{"formula": "bare wurtzite ZnO(10-10)", "case": "ordered monolayer of the phosphonic acid C7H9O3P (R-PO(OH)2 → RPO3H* + H*, R = benzyl, H* on a surface anion), Γ = 3.98 molecules nm⁻², 2/cell", "xc": "rev-vdW-DF2", "remark": "this kind of calculation missed its lab check; such tilts were far too large; protons moved, so the layer isn't quite the equation's product", "average inclination of the tails to the substrate normal [degrees]": 48}
{"formula": "(101) surface of α-cristobalite SiO2 with a single-silanol density of 4.9 nm⁻²", "case": "ordered monolayer of the aminosilane C10H17NSi (O-H* + R-SiMe2(NMe2) → O-SiMe2R* + HNMe2, R = phenyl), Γ = 2.45 molecules nm⁻², 2/cell", "xc": "rev-vdW-DF2", "remark": "this kind of calculation missed its lab check; such tilts were far too large", "average inclination of the tails to the substrate normal [degrees]": 47.5}
{"formula": "bare Cu(111) surface", "case": "ordered monolayer of the thiol C11H25NS (R-SH → RS* + ½ H2, R = 11-aminoundecyl), Γ = 5.21 molecules nm⁻², 2/cell", "xc": "rev-vdW-DF2", "remark": "this kind of calculation missed its lab check; without the metal adatoms that real thiolates bind; such tilts were far too large", "average inclination of the tails to the substrate normal [degrees]": 33}
{"formula": "bare anatase TiO2(101)", "case": "ordered monolayer of the alcohol C4H10O (R-OH → RO* + H*, R = butyl, H* on a surface anion), 3.45 molecules per nm², 2 per cell", "xc": "rev-vdW-DF2", "remark": "this kind of calculation missed its lab check; such tilts were far too large; protons moved, so the layer isn't quite the equation's product", "average inclination of the tails to the substrate normal [degrees]": 64}
{"formula": "bare (0001) surface of α-Al2O3", "case": "ordered monolayer of the sulfonic acid C6H6O3S (R-SO3H → RSO3* + H*, R = phenyl, H* on a surface anion), Γ = 5.11 molecules nm⁻², 2/cell", "xc": "rev-vdW-DF2", "remark": "this kind of calculation missed its lab check; such tilts were far too large; includes a rearrangement of the surface", "average inclination of the tails to the substrate normal [degrees]": 2}
{"formula": "bare TiN(100)", "case": "ordered monolayer of the amine C18H39N (R-NH2 → RNH2*, R = octadecyl), 4.48 molecules per nm², 2 per cell", "xc": "rev-vdW-DF2", "remark": "this kind of calculation missed its lab check; such tilts were far too large", "average inclination of the tails to the substrate normal [degrees]": 37.5}
{"formula": "bare Ru(0001) surface", "case": "ordered monolayer of the phosphonic acid C6H7O3P (R-PO(OH)2 → RPO3* + H2, R = phenyl), Γ = 4.54 molecules nm⁻², 2/cell", "xc": "rev-vdW-DF2", "remark": "this kind of calculation missed its lab check; such tilts were far too large", "average inclination of the tails to the substrate normal [degrees]": 1}
{"formula": "Si(100)-(2×1):H with one H per dimer Si", "case": "ordered monolayer of the alkyne C6H10 (Si-H* + R-C≡CH → Si-CH=CHR*, R = butyl), Γ = 3.38 molecules nm⁻², 2/cell", "xc": "rev-vdW-DF2", "remark": "this kind of calculation missed its lab check; such tilts were far too large", "average inclination of the tails to the substrate normal [degrees]": 67}
{"formula": "bare W(110) surface", "case": "ordered monolayer of the phosphonic acid C8H19O3P (R-PO(OH)2 → RPO3H* + ½ H2, R = octyl), Γ = 4.04 molecules nm⁻², 2/cell", "xc": "rev-vdW-DF2", "remark": "this kind of calculation missed its lab check; such tilts were far too large", "average inclination of the tails to the substrate normal [degrees]": 43.5}
{"formula": "bare Cu2O(111) surface", "case": "ordered monolayer of the thiol C11H24S (R-SH → RS* + H*, R = undecyl, H* on a surface anion), Γ = 4.84 molecules nm⁻², 3/cell", "xc": "rev-vdW-DF2", "remark": "this kind of calculation missed its lab check; such tilts were far too large; a non-stoichiometric surface may be more stable; the molecules pull a cation off the surface, and may etch it", "average inclination of the tails to the substrate normal [degrees]": 33}
{"formula": "clean monoclinic HfO2(001)", "case": "ordered monolayer of the amine C8H19N (R-NH2 → RNH2*, R = octyl), Γ = 2.53 molecules nm⁻², 2/cell", "xc": "rev-vdW-DF2", "remark": "this kind of calculation missed its lab check; such tilts were far too large; includes a rearrangement of the surface", "average inclination of the tails to the substrate normal [degrees]": 63.5}
{"formula": "bare Ag(111)", "case": "ordered monolayer of the carboxylic acid C13H26O2 (R-COOH → RCOO* + ½ H2, R = dodecyl), 5.56 molecules per nm², 2 per cell", "xc": "rev-vdW-DF2", "remark": "this kind of calculation missed its lab check; such tilts were far too large", "average inclination of the tails to the substrate normal [degrees]": 25}
{"formula": "bare Mo(110) surface", "case": "ordered monolayer of the sulfonic acid C12H26O3S (R-SO3H → RSO3* + ½ H2, R = dodecyl), Γ = 4.09 molecules nm⁻², 2/cell", "xc": "rev-vdW-DF2", "remark": "this kind of calculation missed its lab check; such tilts were far too large", "average inclination of the tails to the substrate normal [degrees]": 43.5}
{"formula": "bare Au(111) surface", "case": "ordered monolayer of the carboxylic acid C9H18O2 (R-COOH → RCOO* + ½ H2, R = octyl), Γ = 5.49 molecules nm⁻², 2/cell", "xc": "rev-vdW-DF2", "remark": "this kind of calculation missed its lab check; such tilts were far too large; without the herringbone reconstruction", "average inclination of the tails to the substrate normal [degrees]": 31}
{"formula": "clean monoclinic ZrO2(-111)", "case": "ordered monolayer of the amine C18H39N (R-NH2 → RNH2*, R = octadecyl), Γ = 4.51 molecules nm⁻², 2/cell", "xc": "rev-vdW-DF2", "remark": "this kind of calculation missed its lab check; such tilts were far too large", "average inclination of the tails to the substrate normal [degrees]": 40.5}
{"formula": "Ge(100)-(2×1):H with one H per dimer Ge", "case": "ordered monolayer of the alkyne C8H6 (Ge-H* + R-C≡CH → Ge-CH=CHR*, R = phenyl), Γ = 3.13 molecules nm⁻², 2/cell", "xc": "rev-vdW-DF2", "remark": "this kind of calculation missed its lab check; such tilts were far too large", "average inclination of the tails to the substrate normal [degrees]": 29}
{"formula": "bare Ta(110) surface", "case": "ordered monolayer of the carboxylic acid C9H18O2 (R-COOH → RCOO* + ½ H2, R = octyl), Γ = 3.72 molecules nm⁻², 2/cell", "xc": "rev-vdW-DF2", "remark": "this kind of calculation missed its lab check; such tilts were far too large; a carboxylate has bent over, and binds through its carbon too", "average inclination of the tails to the substrate normal [degrees]": 43.5}
{"formula": "bare rutile SnO2(110)", "case": "ordered monolayer of the thiol C18H38S (R-SH → RS* + H*, R = octadecyl, H* on a surface anion), Γ = 4.66 molecules nm⁻², 2/cell", "xc": "rev-vdW-DF2", "remark": "this kind of calculation missed its lab check; sensitive to the slab's thickness; such tilts were far too large; the slab's gap closes, so charge may pass between its sides", "average inclination of the tails to the substrate normal [degrees]": 37.5}
{"formula": "clean monoclinic WO3(001)", "case": "ordered monolayer of the phosphonic acid C10H6F17O3P (R-PO(OH)2 → RPO3H* + H*, R = 1H,1H,2H,2H-perfluorodecyl, H* on a surface anion), Γ = 3.69 molecules nm⁻², 2/cell", "xc": "rev-vdW-DF2", "remark": "this kind of calculation missed its lab check; such tilts were far too large; protons moved, so the layer isn't quite the equation's product", "average inclination of the tails to the substrate normal [degrees]": 14}